Computed values

Q: What does r2SCAN+rVV10 give for hexafluorobutadiene adsorbed on bare GaN(10-10) (coverage 1.01 per nm², intact)?
A: The shortest bond from adsorbate C to surface Ga is 2.07 Å, the shortest bond from adsorbate C to surface N is 1.43 Å, the largest change in C-C bond length on adsorption is 0.214 Å and the largest change in C-F bond length on adsorption is 0.076 Å.